Computed values

formula; space group; theory; density of states within about 0.4 eV of the Fermi energy [states/eV per atom]
tetragonal YRe₄Si₂; P4₂/mnm, tetragonal; rev-vdW-DF2; 0.475